First-principles data

harmonic transition-state theory on optB88-vdW//rev-vdW-DF2 gives C2H5* → CH3* + CH2* on N/Ti-terminated TiN(100) (remark: the same calculation in rev-vdW-DF2 missed its lab check on barriers) a base-10 logarithm of the forward reaction rate constant in s⁻¹ at 200 °C of -13.0, a base-10 logarithm of the forward reaction rate constant in s⁻¹ at 300 °C of -8.6, a base-10 logarithm of the forward reaction rate constant in s⁻¹ at 400 °C of -5.4 and a log10 of the backward rate constant in site⁻¹ s⁻¹ at 300 °C and unit coverages of 1.5.
r2SCAN predicts that interstitial H in amorphous In-Ga-Zn oxide (In:Ga:Zn = 5:1:6) (162-atom sample no. 7, Fermi level at the conduction band minimum, against ½H2) (remark: a learned potential made the glass; the activation energy is too high, to judge by measurements) has an E_form,min + E_mig (long-range), charge +1 of -0.32 eV.
transition-state theory on rev-vdW-DF2//r2SCAN+rVV10 gives MoO2Cl2 adsorbed on a full inhibitor layer of acetic acid (bound by AcOH + OH* → C2H3O2* + H2O; 4.5 per nm²) on hydroxylated monoclinic ZrO2(-111), with 4.5 bridging OH per nm² (1.33 nm² cell) (remark: not checked against measurements; with estimated vibrations) an Arrhenius Ea for molecular desorption at 400 °C of 1.29 eV, a log10 of the rate coefficient for molecular desorption in s⁻¹ at 250 °C of 6.2, a log10 of the rate coefficient for molecular desorption in s⁻¹ at 400 °C of 9.0 and a log10 of the rate coefficient for molecular desorption in s⁻¹ at 550 °C of 10.8.
rev-vdW-DF2 gives SiH3N(CH3)2 adsorbed on C49 TiSi2(021) with Si termination (a < c < b setting) (remark: the surface itself rearranges) a longest Si-H bond length in the adsorbate of 1.67 angstrom.
r2SCAN+rVV10//rev-vdW-DF2 gives atomic fluorine adsorbed as a layer on Si-terminated NiSi2(111) (1.15 nm² cell) (remark: not checked against measurements) an integral formation energy per adsorbate at 0.9 nm⁻², referred to gaseous F2 of -4.49 eV, an integral formation energy per adsorbate at 2.6 nm⁻², referred to gaseous F2 of -4.46 eV, an integral formation energy per adsorbate at 5.2 nm⁻², referred to gaseous F2 of -4.32 eV and an integral formation energy per adsorbate at 7.8 nm⁻², referred to gaseous F2 of -4.24 eV.
r2SCAN predicts that a Ga atom (neighbours O at 1.80, 1.81, 1.83 and 1.93 Å; nearest metal Ga at 2.85 Å; 1.8 Å from the defect) at an O vacancy (charge +2; the missing O was bonded to 2 Ga and 1 Zn; nearest metals Ga at 1.8 Å, Zn at 2.0 Å, Ga at 2.1 Å, Ga at 3.3 Å and Ga at 3.7 Å) in low-density amorphous structure of InGaZnO4 at 5.53 grams per cubic centimetre (remark: not checked against measurements; a learned potential made the glass; without the cell's charged background, about 0.2 eV higher per unit of positive charge; with the core hole its sign may differ) has a Ga 1s BE shift (initial state only) vs. mean Ga BE of the defect-free film of 0.21 eV and a Ga 1s binding energy shift in the initial-state approximation, relative to the same atom without the defect of 0.68 eV.
r2SCAN+rVV10 gives Y,Nb-codoped polar orthorhombic HfO2 (Pca2₁) with 6.25% Y and 6.25% Nb on the cation sites ((001) film at +2% biaxial strain, one quasi-random Hf28Y2Nb2O64 cell) a V/N_cation of 34.28 Å3, a ⟨δ_polar⟩ of the anions from fluorite sites of 0.260 angstrom and a (σxx + σyy)/2 with z along the plane normal, tensile positive of 8.2 GPa.
r2SCAN with a full core hole predicts that an O atom (neighbours Zn at 1.89 Å (which has 3 O), Zn at 2.05 Å (5 O), Zn at 2.06 Å (4 O), Zn at 2.15 Å (4 O); 2.86 Å from the defect) at an O vacancy (charge 0; the missing O was bonded to 4 Zn; nearest metals Zn at 1.7 Å, Zn at 1.8 Å, Zn at 2.0 Å, Zn at 2.1 Å and Zn at 2.8 Å) in amorphous multicomponent oxide with In, Ga and Zn cations in a mole ratio of 1:1:4 (1 eV broadening, energy scale calibrated to ZnO's measured peak) (remark: not checked against measurements; a learned potential made the glass) has an absolute height of the 1st of 4 peaks in the oxygen K-edge absorption spectrum of 1.02 Mb, a cross section at the 2nd of 4 maxima in the O K-edge NEXAFS of 0.75 Mb, an O K-edge NEXAFS cross section at the 3rd of 4 maxima of 0.69 Mb and a σ_abs at the 4th of 4 O K-edge maxima of 0.46 Mb.